{"formula": "MoP", "sg": "P-6m2", "case": "nickel diffusion via vacancies, replacing molybdenum, with a molybdenum-site vacancy as its partner", "xc": "PBEsol on r²SCAN geometries", "remark": "the same calculation in r2SCAN missed its lab check", "activation energy for diffusion with a frozen-in vacancy concentration [eV]": 3.73}
{"formula": "TiAlN2", "sg": "I4_1/amd", "case": "rhodium diffusion via vacancies, ordered alloy, substitutional on the N site, paired with a N vacancy", "xc": "r2SCAN", "remark": "this method missed its lab check", "activation energy for diffusion with a frozen-in vacancy concentration [eV]": 2.74}
{"formula": "IrSi", "sg": "Pnma", "case": "gold diffusion via vacancies, Si sublattice, paired with V_Si, lattice parameters b < a < c", "xc": "PBEsol on r²SCAN geometries", "remark": "the same calculation in r2SCAN missed its lab check", "activation energy for diffusion with a frozen-in vacancy concentration [eV]": 0.59}
{"formula": "TiTaN2", "sg": "I4_1/amd", "case": "antimony diffusion via vacancies, ordered alloy, substitutional on the N site, paired with a N vacancy", "xc": "RPBE on r²SCAN geometries", "remark": "the same calculation in r2SCAN missed its lab check", "activation energy for diffusion with a frozen-in vacancy concentration [eV]": 1.74}
{"formula": "RuSi", "sg": "Pm-3m", "case": "iridium diffusion via vacancies, replacing ruthenium, with a ruthenium-site vacancy as its partner", "xc": "r2SCAN", "remark": "this method missed its lab check; an upper bound", "activation energy for diffusion with a frozen-in vacancy concentration [eV]": 3.90}
{"formula": "NiSi", "sg": "Pnma", "case": "bismuth diffusion via vacancies, Si sublattice, paired with V_Si, lattice parameters b < a < c", "xc": "r2SCAN", "remark": "this method missed its lab check", "activation energy for diffusion with a frozen-in vacancy concentration [eV]": 0.76}
{"formula": "VN", "sg": "P-6m2", "case": "Rh migration by the vacancy mechanism, on N's site, paired with a vacancy of N", "xc": "r2SCAN", "remark": "this method missed its lab check; may not be converged with the cell's size; an upper bound", "activation energy for diffusion with a frozen-in vacancy concentration [eV]": 2.49}
{"formula": "MoC", "sg": "P-6m2", "case": "chromium diffusion via vacancies, replacing molybdenum, with a molybdenum-site vacancy as its partner", "xc": "RPBE on r²SCAN geometries", "remark": "the same calculation in r2SCAN missed its lab check", "activation energy for diffusion with a frozen-in vacancy concentration [eV]": 2.89}
{"formula": "ScAl", "sg": "Pm-3m", "case": "niobium diffusion via vacancies, replacing aluminum, with an aluminum-site vacancy as its partner", "xc": "RPBE on r²SCAN geometries", "remark": "the same calculation in r2SCAN missed its lab check; the whole cell distorts, so it may depend on the cell's size; an upper bound", "activation energy for diffusion with a frozen-in vacancy concentration [eV]": 2.71}
{"formula": "IrAl", "sg": "Pm-3m", "case": "tantalum diffusion via vacancies, replacing aluminum, with an aluminum-site vacancy as its partner", "xc": "PBEsol on r²SCAN geometries", "remark": "the same calculation in r2SCAN missed its lab check; may not be converged with the cell's size", "activation energy for diffusion with a frozen-in vacancy concentration [eV]": 3.57}
{"formula": "AuAl2", "sg": "Fm-3m", "case": "cadmium diffusion via vacancies, replacing aluminum, with an aluminum-site vacancy as its partner", "xc": "r2SCAN", "remark": "this method missed its lab check", "activation energy for diffusion with a frozen-in vacancy concentration [eV]": 0.99}
{"formula": "TiSi", "sg": "Pnma", "case": "Ir migration by the vacancy mechanism, on Ti's site, paired with a vacancy of Ti, axes b < c < a", "xc": "optB86b-vdW on r²SCAN geometries", "remark": "the same calculation in r2SCAN missed its lab check", "activation energy for diffusion with a frozen-in vacancy concentration [eV]": 2.67}
{"formula": "RuTi", "sg": "Pm-3m", "case": "manganese diffusion via vacancies, replacing ruthenium, with a ruthenium-site vacancy as its partner", "xc": "r2SCAN", "remark": "this method missed its lab check; an upper bound", "activation energy for diffusion with a frozen-in vacancy concentration [eV]": 4.26}
{"formula": "Ta2AlC", "sg": "P6_3/mmc", "case": "manganese diffusion via vacancies, replacing aluminum, with an aluminum-site vacancy as its partner", "xc": "r2SCAN", "remark": "this method missed its lab check", "activation energy for diffusion with a frozen-in vacancy concentration [eV]": 1.00}
{"formula": "TiSi2", "sg": "Cmcm", "case": "beryllium diffusion via vacancies, on the Si site, paired with a V_Si, axes a < c < b", "xc": "RPBE on r²SCAN geometries", "remark": "the same calculation in r2SCAN missed its lab check", "activation energy for diffusion with a frozen-in vacancy concentration [eV]": 1.25}
{"formula": "TaC", "sg": "Fm-3m", "case": "beryllium diffusion via vacancies, replacing tantalum, with a tantalum-site vacancy as its partner", "xc": "r2SCAN", "remark": "this method missed its lab check; the lowest pair isn't fully relaxed", "activation energy for diffusion with a frozen-in vacancy concentration [eV]": 4.22}
{"formula": "Nb4N3", "sg": "I4/mmm", "case": "zinc diffusion via vacancies, replacing niobium, with a niobium-site vacancy as its partner", "xc": "r2SCAN", "remark": "this method missed its lab check", "activation energy for diffusion with a frozen-in vacancy concentration [eV]": 3.41}
{"formula": "Ni2Al3", "sg": "P-3m1", "case": "Si migration by the vacancy mechanism, on Al's site, paired with a vacancy of Al", "xc": "PBEsol on r²SCAN geometries", "remark": "the same calculation in r2SCAN missed its lab check", "activation energy for diffusion with a frozen-in vacancy concentration [eV]": 0.89}
{"formula": "RuAl", "sg": "Pm-3m", "case": "calcium diffusion via vacancies, replacing ruthenium, with a ruthenium-site vacancy as its partner", "xc": "RPBE on r²SCAN geometries", "remark": "the same calculation in r2SCAN missed its lab check; an upper bound", "activation energy for diffusion with a frozen-in vacancy concentration [eV]": 1.74}
{"formula": "CoSi2", "sg": "Fm-3m", "case": "beryllium diffusion via vacancies, replacing silicon, with a silicon-site vacancy as its partner", "xc": "PBEsol on r²SCAN geometries", "remark": "the same calculation in r2SCAN missed its lab check; an upper bound", "activation energy for diffusion with a frozen-in vacancy concentration [eV]": 1.49}
{"formula": "NbC", "sg": "Fm-3m", "case": "chromium diffusion via vacancies, replacing niobium, with a niobium-site vacancy as its partner", "xc": "PBEsol on r²SCAN geometries", "remark": "the same calculation in r2SCAN missed its lab check; the ideal crystal is unstable in this method", "activation energy for diffusion with a frozen-in vacancy concentration [eV]": 4.51}
{"formula": "Ti2AlN", "sg": "P6_3/mmc", "case": "gold diffusion via vacancies, replacing aluminum, with an aluminum-site vacancy as its partner", "xc": "PBEsol on r²SCAN geometries", "remark": "the same calculation in r2SCAN missed its lab check", "activation energy for diffusion with a frozen-in vacancy concentration [eV]": 0.77}
{"formula": "WC", "sg": "P-6m2", "case": "iron diffusion via vacancies, replacing tungsten, with a tungsten-site vacancy as its partner", "xc": "RPBE on r²SCAN geometries", "remark": "the same calculation in r2SCAN missed its lab check", "activation energy for diffusion with a frozen-in vacancy concentration [eV]": 3.37}
{"formula": "Ti2N", "sg": "P4_2/mnm", "case": "indium diffusion via vacancies, replacing titanium, with a titanium-site vacancy as its partner", "xc": "optB86b-vdW on r²SCAN geometries", "remark": "the same calculation in r2SCAN missed its lab check", "activation energy for diffusion with a frozen-in vacancy concentration [eV]": 1.16}
{"formula": "Mo2C", "sg": "Pbcn", "case": "rhodium diffusion via vacancies, on the Mo site, paired with a V_Mo, axes a < c < b", "xc": "PBEsol on r²SCAN geometries", "remark": "the same calculation in r2SCAN missed its lab check", "activation energy for diffusion with a frozen-in vacancy concentration [eV]": 2.46}
{"formula": "W2C", "sg": "P-31m", "case": "tin diffusion via vacancies, replacing tungsten, with a tungsten-site vacancy as its partner", "xc": "optB86b-vdW on r²SCAN geometries", "remark": "the same calculation in r2SCAN missed its lab check", "activation energy for diffusion with a frozen-in vacancy concentration [eV]": 2.29}
{"formula": "RhAl", "sg": "Pm-3m", "case": "chromium diffusion via vacancies, replacing rhodium, with a rhodium-site vacancy as its partner", "xc": "optB86b-vdW on r²SCAN geometries", "remark": "the same calculation in r2SCAN missed its lab check; an upper bound", "activation energy for diffusion with a frozen-in vacancy concentration [eV]": 3.30}
{"formula": "HfB2", "sg": "P6/mmm", "case": "Si migration by the vacancy mechanism, on Hf's site, paired with a vacancy of Hf", "xc": "r2SCAN", "remark": "this method missed its lab check; may not be converged with the cell's size", "activation energy for diffusion with a frozen-in vacancy concentration [eV]": 3.63}
{"formula": "MoN", "sg": "Pnma", "case": "rhenium diffusion via vacancies, on the Mo site, paired with a V_Mo, axes b < c < a", "xc": "RPBE on r²SCAN geometries", "remark": "the same calculation in r2SCAN missed its lab check; the perfect host can distort, which makes this less sure", "activation energy for diffusion with a frozen-in vacancy concentration [eV]": 2.50}
{"formula": "ZrN", "sg": "Fm-3m", "case": "potassium diffusion via vacancies, replacing zirconium, with a zirconium-site vacancy as its partner", "xc": "r2SCAN", "remark": "this method missed its lab check", "activation energy for diffusion with a frozen-in vacancy concentration [eV]": 4.11}
{"formula": "V2N", "sg": "P-31m", "case": "platinum diffusion via vacancies, replacing vanadium, with a vanadium-site vacancy as its partner", "xc": "r2SCAN", "remark": "this method missed its lab check", "activation energy for diffusion with a frozen-in vacancy concentration [eV]": 2.05}
{"formula": "NiAl", "sg": "Pm-3m", "case": "lanthanum diffusion via vacancies, replacing aluminum, with an aluminum-site vacancy as its partner", "xc": "r2SCAN", "remark": "this method missed its lab check", "activation energy for diffusion with a frozen-in vacancy concentration [eV]": 1.28}